First-principles data

Within LAK ΔSCF on r2SCAN geometries, a Ga atom (with a share of the trapped electrons; neighbours O at 1.90, 1.95 and 2.03 Å; nearest metal Zn at 2.57 Å; 1.79 Å from the defect) at an O vacancy holding one H (charge -1; as H on metal; the missing O was bonded to 2 Ga and 1 Zn; nearest metals Zn at 1.6 Å, Ga at 1.8 Å, Ga at 1.9 Å, Zn at 3.2 Å and In at 3.3 Å) in InGaZnO4 with an amorphous structure (remark: not checked against measurements; a learned potential made the glass; it may ionize in a larger cell; metals trap two of the electrons, and in HSE06 such forms are almost never as stable as charge +1; without the cell's charged background, about 0.2 eV higher per unit of positive charge) is found to have a Ga 2p binding energy relative to the average for gallium in the defect-free film of -0.58 eV.